DFT results

When Zr2NiPd3Al2 in No. 156 is calculated with r2SCAN meta-GGA, the volume is 16.5 Å³/atom. We ran HSE06 hybrid DFT on Cs3AgCo2Br8 in No. 164 and found that its sizes of the largest moments within atomic spheres (Co) is 2.59 μB. When TaNbPd in I4mm is calculated with r2SCAN meta-GGA, the states at the Fermi level per eV per atom of its element (Ta 5d) is 1.01, the states at the Fermi level per eV per atom of its element (Nb 4d) is 0.98 and the states at the Fermi level per eV per atom of its element (Pd 4d) is 0.17. When CaVSi4O11 in No. 33 is calculated with r2SCAN+U shifted to the HSE06 gap, the refractive index at long wavelengths is 1.54, the electronic permittivity is 2.36, the refractive index at 589 nm is 1.55, the birefringence at long wavelengths is 0.046, the birefringence at 589 nm is 0.050 and the Abbe number is 61. When Ba2CuO2Cl in No. 166 is calculated with r2SCAN meta-GGA, the hole mass (in the ab plane) is 8.6 m_e. We ran r2SCAN meta-GGA on TiTe in Pnma and found that its elastic constant (C11) is 111 GPa, its elastic constant (C12) is 40.5 GPa, its elastic constant (C13) is 38.7 GPa, its elastic constant (C22) is 91.9 GPa, its elastic constant (C23) is 10.5 GPa and its elastic constant (C33) is 94.0 GPa. We ran r2SCAN meta-GGA on KEuP4O12 in P21/c and found that its site moments (Eu) is 5.93 μB. When Bi2AlS4I in No. 12 is calculated with r2SCAN+rVV10, the electrons per atom (filled shells, Bi 6s) is 1.9, the band centre from the valence band top (filled shells, Bi 6s) is -10.13 eV, the electrons per atom (filled shells, Bi 6p) is 2.2, the electrons per atom (filled shells, Al 3p) is 1.7, the electrons per atom (filled shells, S 3p) is 4.6 and the band centre from the valence band top (filled shells, S 3p) is -2.64 eV.